Simulation summary

[a mean-field microkinetic model on RPBE//rev-vdW-DF2 (worse than guessing on published processes)] thermal ALD of TiSi2 on Si/Ti-terminated C54-TiSi2(131) (axes a < b < c) from TiBr4, then SiH2Cl2, doses: 10 Pa for 2 s then 100 Pa for 10 s, with 5 s purges (remark: this model missed its lab check; some by-products' volatility is assumed; saturation is unsure, as dense layers rebuild the surface): lower limit of the ALD temperature window (scanned from 50 to 400 °C) = 300 °C
[HSE06 on r²SCAN geometries] interstitially incorporated Co in amorphous TeO2, mean over cells' lowest sites (remark: not checked against measurements; a learned potential made the glass): triple donor level (+3/+2) above E_v = 0.58 eV, transition level (+2/0) above E_v = 2.30 eV
[PBEsol on r²SCAN geometries] Nb2N (space group P-31m), Rh diffusion via vacancies, on Nb's site, paired with a vacancy of Nb, rich limits set by the pure elements or spontaneous vacancies, ignoring other compounds (remark: the same calculation in r2SCAN missed its lab check; diffusion in real samples may be far faster): diffusion activation energy at the equilibrium vacancy concentration under Nb-rich conditions = 5.72 eV, diffusion activation energy at the equilibrium vacancy concentration under N-rich conditions = 4.11 eV
[RPBE on r²SCAN geometries] TiN (space group Fm-3m), Sb solute, rich limits set by the pure elements or spontaneous vacancies, ignoring other compounds (remark: not checked against measurements): equilibrium activation energy for diffusion by the interstitial mechanism, relative to its most stable site (Ti-rich limit) = 9.19 eV, equilibrium activation energy for diffusion by the interstitial mechanism, relative to its most stable site (N-rich limit) = 10.96 eV
[optB88-vdW//rev-vdW-DF2] the reaction 1/3 [CuCl]3(g) + 1/2 H2O(g) → Cu(s) + 1/4 O2(g) + HCl(g) (remark: this method missed its lab check, putting depositions too far uphill): ΔE_elec of reaction = 1.02 eV, Gibbs free energy of reaction at 200 °C and 1 bar partial pressure of each gas = 0.74 eV, Gibbs free energy of reaction at 300 °C and 1 bar partial pressure of each gas = 0.70 eV, Gibbs free energy of reaction at 400 °C and 1 bar partial pressure of each gas = 0.66 eV
[DD-r²SCAN] monoclinic HfO2 (space group P21/c), Lu on Hf's site next to Lu on Hf's site, net spin 1 μB at charge -1 and 0 μB at charge -2, in a metastable form at charge -1 (remark: one charge is never the lowest (negative U); the pair isn't bound at some charges): generalized coordinate change ΔQ, charge states -1/-2 = 3.62 amu^½ Å, max. atomic displacement, -1/-2 = 0.17 angstrom
[r²SCAN+rVV10//rev-vdW-DF2] adsorbed CH3CH(CH2)CH3 on θ-CuAl2(101) with mixed Al/Cu termination (remark: the same calculation in rev-vdW-DF2 missed its lab check): E_form using CH4 gas and H2 gas as references = 2.20 eV
[CCSD(T)//ωB97X-D3(BJ)] gas-phase dissociation Hnacnac → CH3NHC(CH2)CHC(CH3)NCH3 + H, parent molecule: N,N'-dimethyl-2,4-pentanediimine (enamine) (remark: not checked against measurements): ΔE_diss(0 K) = 3.74 eV